Simulation summary

AlN, Ti$_{Al}$–Ga$_{Al}$ pair, charge 0, spin 1/2, about C1 symmetry, nucleus: Al with 4 N at 1.87 to 1.89 Å, 3.19 Å from the atom with the most spin by r2SCAN on HSE06 geometries → quadrupole coupling eQVzz/h of ²⁷Al 1.86 MHz, net spin on the atom (in its Voronoi cell) 0.006 electrons